Calculated properties

Task: estimate the transition-state theory on optB88-vdW//r²SCAN+rVV10 result for the reaction O-[C5H15N2Si]* + MoCl5 → O-MoCl4* + [C5H15N2Si]Cl at a full inhibitor layer of tris(dimethylamino)(methyl)silane (bound by SiMe(NMe2)3 + H* → SiC5H15N2* + C2H7N; 1.4 per nm²), less one molecule per cell, on amorphous SiO2 with 4.1 OH per 100 Å² of surface (surface cell area 1.45 nm², p = 10 Pa) (remark: not checked against measurements; one patch of a glass that a learned potential made; the slab has a lower form; with estimated vibrations).
Answer: log10 of the net rate per site in s⁻¹ at 250 °C, for this reaction in the absence of competing ones -17.4, log10 of the net rate per site in s⁻¹ at 400 °C, for this reaction in the absence of competing ones -13.7 and log10 of the net rate per site in s⁻¹ at 550 °C, for this reaction in the absence of competing ones -11.4

Q: What does DD-PBE0 give for an O2_i molecule in a-In-Ga-Zn-O at an In:Ga:Zn atomic ratio of 1:4:1 (site beside a cavity, triplet O2 when q = 0, no metal–O bond at either end) (remark: a learned potential made the glass; not checked against measurements, and a related check on crystals missed; one site in one model)?
A: The (0/2-) CTL below the CBM is 1.18 eV, the (0/-) CTL below the CBM is 1.42 eV and the (-/2-) CTL below the CBM is 0.93 eV.

Q: What does HSE06 on r²SCAN geometries give for an O atom (bonded to 1 In, 1 Ga and 2 Zn; 3.00 Å from the defect) at an O vacancy (charge 0; the missing O was bonded to 1 Ga and 2 Zn; nearest metals Ga at 1.6 Å, Zn at 1.6 Å, Zn at 2.8 Å, Zn at 3.0 Å and Zn at 3.3 Å) in a-InGaZnO (In:Ga:Zn = 2:1:1) (remark: such values missed their lab check; a learned potential made the glass)?
A: The nuclear quadrupole coupling constant C_Q of ¹⁷O is 2.07 MHz.

Q: What does rev-vdW-DF2 give for the Ti(NH)Cl2*-to-Ti(HCl)NCl* step over the N/Ti-terminated TiN(100) facet?
A: The breaking N-H bond distance at the TS is 2.95 Å, the transition-state Cl–H distance for the bond being formed is 1.31 Å, the magnitude of the TS imaginary frequency with the slab atoms held fixed is 197 cm^-1, the net Bader charge of the adsorbate at the transition state is -0.46 e and the zero-point energy contribution to the forward activation barrier is -0.09 eV.

Q: What does a mean-field microkinetic model on r²SCAN+rVV10//rev-vdW-DF2 (worse than guessing on published processes) give for thermal ALD of Rh on the Rh(211) surface from cyclopentadienylrhodium dicarbonyl and N2H4 (doses: 10 Pa for 2 s then 100 Pa for 10 s, with 5 s purges) (remark: this model missed its lab check; every site acts as a step edge in the model; the precursor already loosens a ligand as it lands; the model has no sink for the precursor's carbon, so any that stays limits growth; no sign that the precursor is stable; the slab's lower magnetic state isn't used)?
A: The maximum deposition temperature within the ALD window, scanned from 50 to 400 °C is 400 °C.

Q: What does scalar-relativistic r²SCAN give for an isolated neutral Zr–Ta atom pair (lowest-energy spin-unrestricted solution found)?
A: The ⟨S**2⟩ at r = 0.8 Å is 0.75, the ⟨S**2⟩ at r = 0.9 Å is 0.75, the ⟨S**2⟩ at r = 1 Å is 0.75, the ⟨S**2⟩ at r = 1.1 Å is 0.75, the ⟨S**2⟩ at r = 1.2 Å is 0.75 and the ⟨S**2⟩ at r = 1.3 Å is 0.75.

Task: estimate the transition-state theory on HSE06-D3(BJ)//r²SCAN+rVV10 result for the reaction O-H* + Hf(MeCp)2Me(OMe) → O-Hf(MeCp)2Me* + MeOH (Hf(MeCp)2Me(OMe) = methoxo(methyl)bis(methylcyclopentadienyl)hafnium) at a full inhibitor layer of butanethiol (bound by BuSH + OH* → C4H9S* + H2O; 3.3 per nm²), less one molecule per cell, on amorphous HfO2 with 6.7 OH per 100 Å² of surface (surface cell area 1.19 nm², p = 10 Pa) (remark: not checked against measurements; one patch of a glass that a learned potential made; with estimated vibrations).
Answer: Ea(from adsorbed state, 250 °C) in the Arrhenius rate law 0.40 eV, log10(k/s⁻¹) from the adsorbed state at 250 °C 6.5, log10(k_rev/s⁻¹) at 250 °C 10.2, Arrhenius activation energy of the gaseous product's desorption step, 250 °C 0.46 eV, log10 k_des (k_des in s⁻¹) for the gaseous product at 250 °C 11.3 and log10 of the reaction probability per impingement at T = 250 °C -3.6

Task: estimate the DFT-r2SCAN result for an O atom (bonded to 1 In, 1 Ga and 1 Zn; 2.99 Å from the defect) at an O vacancy (charge 0; the missing O was bonded to 2 In, 1 Ga and 1 Zn; nearest metals Ga at 1.5 Å, Zn at 1.8 Å, In at 2.0 Å, In at 2.5 Å and Zn at 3.3 Å) in amorphous InGaZnO4 (cooled at 3 K/ps) (remark: not checked against measurements; a learned potential made the glass; with the core hole its sign may differ).
Answer: initial-state chemical shift of the O 1s binding energy from its mean in the defect-free film -0.17 eV and initial-state ΔBE(O 1s) vs. the same atom without the defect 0.05 eV

Q: What does transition-state theory on RPBE give for a single Au adatom at an A step (with a square microfacet) of Co(0001) (remark: the same calculation in r2SCAN+rVV10 missed its lab check on barriers)?
A: The hopping rate per path for step descent at 25 °C is 5.4e+06 s⁻¹, the hopping rate per path for step descent at 100 °C is 6.2e+07 s⁻¹, the hopping rate per path for step descent at 250 °C is 1e+09 s⁻¹ and the hopping rate per path for step descent at 400 °C is 4.7e+09 s⁻¹.

Q: What does r²SCAN+rVV10 give for the reaction O(surface) + Cl2(g) → 2 Cl(surface) + 1/2 O2(g) on initially bare monoclinic ZrO2(-111), after replacing 0.8 O per nm² by 2 Cl each (1.33 nm² cell) (remark: not checked against measurements)?
A: The mean differential reaction energy over the range from zero to this coverage is -1.88 eV.

Task: estimate the r²SCAN-D4//ωB97X-D3(BJ) result for the reactant complex of the gas-phase protolysis WH2Cp2 + HCOOH → WH(HCOO)Cp2 + H2 (singlet spin state) (remark: not checked against measurements).
Answer: enthalpy relative to the separated reactants at 298 K -40.4 kJ mol⁻¹

Q: What does ωB97M-V/SMD//B3LYP-D4 give for the second intermediate in the aqueous cleavage of the Si-O bond of SiH(OSiH3)2-OSiH3 (a cluster model of hydrogen silsesquioxane) by acid hydrolysis with H3O⁺ (3 further explicit waters, etchant at 1 mol/L, associative path; at this point: adduct)?
A: The WBI of the Si–O bond to the leaving group is 0.35, the partial charge on the central Si from IAO population analysis is 1.64 e and the IAO-derived partial atomic charge on the O being displaced is -0.84 e.

Q: What does r²SCAN-D4//ωB97X-D3(BJ) give for gaseous TiHF (name: fluorohydridotitanium) (remark: not checked against measurements; a ground state's spin is unsure)?
A: The adiabatic electron affinity EA_ad is 0.65 eV and the vertical photodetachment energy of the anion is 0.69 eV.

Q: What does rev-vdW-DF2 give for Mo((CH3)3CN)2(N(CH3)2)2 adsorbed on Si-terminated hexagonal MoSi2(10-11) (remark: this method missed its lab check; some starts fell apart, so it may be short-lived)?
A: The adsorption energy ΔE_ads (exothermic negative) is -2.34 eV and the formation energy referenced to solid Mo and gas-phase CH4, NH3 and H2 is 8.18 eV.

Q: What does r²SCAN+rVV10 give for a single Cu adatom at a B step (with a triangular microfacet), with Si in every second site of its edge, of Cu(111) (remark: the added element's arrangement is assumed)?
A: The distance to the nearest Si atom at the step's foot is 2.35 Å, the Bader charge at the step's foot is 0.01 e and the Hirshfeld spin moment, absolute value, at the step's foot is 0.00 μ_B.

Task: estimate the DFT-r2SCAN result for a Ga atom (bonded to 4 O; 3.41 Å from the defect) at interstitial H (charge -1; as a hydroxyl; nearest metals Zn at 2.4 Å, Ga at 2.5 Å, Zn at 2.6 Å, Ga at 2.7 Å and Zn at 2.7 Å) in a-InGaZnO (In:Ga:Zn = 1:2:1) (remark: such values missed their lab check; a learned potential made the glass; it may ionize in a larger cell; metals trap two of the electrons, and in HSE06 such forms are almost never as stable as charge +1).
Answer: C_Q(⁷¹Ga) 21.5 MHz and η (EFG) 0.59

Q: What does transition-state theory on rev-vdW-DF2//r²SCAN+rVV10 (no better than guessing on published processes) give for the initial uptake of methoxo(methyl)bis(methylcyclopentadienyl)hafnium with no inhibitor on hydrogen-terminated silicon (100) (2×1, one hydrogen per dimer atom) compared to amorphous SiO2 with 4.1 OH groups per square nanometer (partial pressure of the precursor: 10 Pa) (remark: this method missed its lab check on sticking probabilities; first steps on ideal surfaces, not a film's selectivity; one patch of a glass that a learned potential made; the reference surface relaxed to a lower form; the slab has a lower form; this approach missed its lab check on selectivity; uptake on H-terminated Si may be too low)?
A: The uptake-rate ratio of hydrogen-passivated silicon to SiO2 at 150 °C (log10 scale) is -14.1, the uptake-rate ratio of hydrogen-passivated silicon to SiO2 at 250 °C (log10 scale) is -11.6 and the uptake-rate ratio of hydrogen-passivated silicon to SiO2 at 350 °C (log10 scale) is -9.4.

Task: estimate the DFT-HSE06 result for interstitial hydrogen near the GeO2/Ge(001) heterointerface (z = 2.4 Å into a-GeO2 (z = 0 at interface 1), nearest bonded atoms 1 O at q = +1 and 1 O at q = -1) (remark: one site in one model; one charge is only metastable; the H stays a proton, with its electrons on the stack's own atoms; its depth differs with its charge; this method missed its lab check; includes rebonding).
Answer: ΔQ (+1/0) 16.0 amu^½ Å

Task: estimate the PBEsol ΔSCF on r²SCAN+rVV10 geometries result for a surface Al atom (bonded to 9 Al, and to Hf of the adsorbate; level with the adsorbate-free surface's top heavy atom; one of 2 alike) beside intact adsorbed HfCl4 on bare Al(111) surface (surface concentration Γ = 0.91 nm⁻²) (remark: its lab check passed, but had no case like this).
Answer: binding energy of the Al 2p3/2 photoemission line (zero at the Fermi level, calibrated using one measured line) 72.48 eV and ΔEB(Al 2p3/2) relative to the substrate line -0.16 eV

Task: estimate the LAK + Landauer transport result for the Σ25 (534)[11-2] symmetric tilt grain boundary in fcc Ir (remark: the same calculation in r2SCAN missed its lab check).
Answer: area-specific resistance 0.620 fΩ m², mean probability of electron backscattering at the interface 54.2 % and Landauer conductance per unit area 0.8734 ×10¹⁵ S/m²

Q: What does B2GP-PLYP-D3(BJ)//ωB97X-D3(BJ) give for the ionizing collision of an electron with a free CrBr4 molecule producing CrBr3 + Br⁺ + 2e (remark: not checked against measurements; spin-contaminated)?
A: The thermochemical threshold at 0 K is 14.02 eV.

Task: estimate the transition-state theory on ωB97M-V//r²SCAN+rVV10 result for H2 adsorbed on a full inhibitor layer of butanethiol (bound by BuSH + OH* → C4H9S* + H2O; 2.7 per nm²) on amorphous TiO2 with 4.1 OH per 100 Å² of surface (surface cell area 1.46 nm², p = 10 Pa) (remark: r2SCAN+rVV10 missed its lab check on layers' densities and losses; one patch of a glass that a learned potential made).
Answer: log10 θ_mol,eq (fractional, non-reactive) at 250 °C -7.5

Task: estimate the r²SCAN on HSE06 geometries result for the (O_i + O_i) complex in corundum (Al2O3) (charge +1, spin 1/2, about C1 symmetry, nucleus: Al with 6 O at 1.77 to 2.16 Å, 2.85 Å from the atom with the most spin).
Answer: ²⁷Al quadrupolar coupling constant -10.1 MHz and N↑ − N↓ in the atom's Voronoi cell 0.002 electrons

Q: What does transition-state theory on rev-vdW-DF2//r²SCAN+rVV10 (no better than guessing on published processes) give for the initial uptake of tetrakis(dimethylamido)hafnium after the inhibitor butylphosphonic acid (100 Pa; a full layer wherever it stays) on TiN(111) bearing a full monolayer of O on the next N sites, one third of them capped with H, vs. amorphous HfO2 at 6.7 OH/nm² (partial pressure of the precursor: 10 Pa) (remark: this method missed its lab check on sticking probabilities; first steps on ideal surfaces, not a film's selectivity; one patch of a glass that a learned potential made; this approach missed its lab check on selectivity; uptake on HfO2 is rough; uptake on oxidised TiN is rough)?
A: The log₁₀ of the uptake-rate ratio of oxidized TiN to HfO2 at 150 °C is 9.7, the log₁₀ of the uptake-rate ratio of oxidized TiN to HfO2 at 250 °C is 10.1 and the log₁₀ of the uptake-rate ratio of oxidized TiN to HfO2 at 350 °C is 10.3.

Task: estimate the r²SCAN-D4/SMD//B3LYP-D4 with no outer waters result for the aqueous conversion of [LaF4(H2O)3]⁻ (distorted pentagonal bipyramidal, singlet) to [LaF4(H2O)]⁻ (trigonal bipyramidal, singlet) (water gained or lost referenced to the liquid) (remark: not checked against measurements).
Answer: standard free energy change ΔG° at 25 °C -7.1 kJ mol⁻¹

Q: What does harmonic transition-state theory on optB88-vdW//rev-vdW-DF2 give for the reaction Al(MeCp)(CH3)2* → Al(CH3)2* + (MeCp)* on Al/Sc-terminated Al3Sc(111) (remark: the same calculation in rev-vdW-DF2 missed its lab check on barriers)?
A: The log10 k_fwd (s⁻¹) at 200 °C is 11.9, the log10 k_fwd (s⁻¹) at 300 °C is 12.1, the log10 k_fwd (s⁻¹) at 400 °C is 12.2, the common logarithm of the rate constant of the back reaction in s⁻¹ per site, at 300 °C and unit coverages is 4.6 and the log10 of the reactive uptake coefficient per gas-surface collision at T = 300 °C is 0.0.

Q: What does harmonic transition-state theory on r²SCAN+rVV10//rev-vdW-DF2 give for *SiHOCH(CH3)2 → *CH3CH(CH3)O + *SiH on the Si-terminated (111) facet of C54-TiSi2 (remark: the same calculation in rev-vdW-DF2 missed its lab check on barriers)?
A: The log10 k_fwd (s⁻¹) at 200 °C is 4.5, the log10 k_fwd (s⁻¹) at 300 °C is 5.8, the log10 k_fwd (s⁻¹) at 400 °C is 6.7 and the common logarithm of the rate constant of the back reaction in s⁻¹ per site, at 300 °C and unit coverages is 7.8.

Task: estimate the harmonic transition-state theory on r²SCAN+rVV10//rev-vdW-DF2 result for the reaction Ru(C6H6)* + O* → Ru(cyclo[CCHCHCHCHCH])* + OH* on Ru(10-15) (remark: the same calculation in rev-vdW-DF2 missed its lab check on barriers).
Answer: log₁₀(k1/s⁻¹), forward step, per site with θ = 1 for each adsorbed reactant, T = 200 °C -5.5, log₁₀(k1/s⁻¹), forward step, per site with θ = 1 for each adsorbed reactant, T = 300 °C -2.3, log₁₀(k1/s⁻¹), forward step, per site with θ = 1 for each adsorbed reactant, T = 400 °C 0.0 and common logarithm of the rate constant of the back reaction in s⁻¹ per site, at 300 °C and unit coverages 0.2

Task: estimate the ωB97M-V//ωB97X-D3(BJ) result for the gas-phase dissociative electron attachment e⁻ + BMe2(OEt) → BMe(OEt)⁻ + CH3 (remark: not checked against measurements).
Answer: thermochemical threshold at 0 K 4.24 eV

Q: What does ωB97X-D3(BJ) give for the transition state for WF6 + HOSiH2OSiH2OH → W(OSiH2OSiH2OH)F5 + HF in the gas phase (singlet path; path: proton relay through the neighboring OH; second reactant: a molecular model of a pair of neighbouring silanols; surface modeled: silica)?
A: The interatomic distance R(W-F) of the cleaving bond is 2.04 Å, the Mayer bond order of the breaking W–F bond is 0.62, the H-O distance (shorter breaking bond) is 1.04 Å, the H-O Mayer bond order (shorter breaking bond) is 0.75, the H-O distance (longer breaking bond) is 1.47 Å and the H-O Mayer bond order (longer breaking bond) is 0.21.

Q: What does PBE0-D3(BJ)/SMD//B3LYP-D4 give for the aqueous reaction with reactants HF and SiCl(OSiH3)3 and products SiFCl(OSiH3)2 and SiH3(OH) (in pure water, 1 M undissociated molecules, continuum solvation only) (remark: checked against only a few measurements; the continuum hydrates HF too weakly)?
A: The free energy of reaction ΔGr (T = 25 °C) is -17.1 kJ mol⁻¹.

Q: What does r²SCAN + T-matrix and Boltzmann transport give for Mo_C in 4H-SiC [#186] (4H polytype, hexagonal C site, charge state +2, Mo relaxed off-center, resembling a vacancy-interstitial pair, free-carrier scattering neglected, defect concentration 1×10²⁰ cm⁻³, directionally averaged) (remark: this method missed its lab check on dopants that give free carriers; the defect's scattering is probably a little low)?
A: The lattice thermal conductivity (T = 300 K, boundary mean free path Λb = 20 nm) is 20.2 W/(m·K), the lattice thermal conductivity (T = 300 K, boundary mean free path Λb = 100 nm) is 35.7 W/(m·K) and the lattice thermal conductivity (T = 300 K, boundary mean free path Λb = 1000 nm) is 54.5 W/(m·K).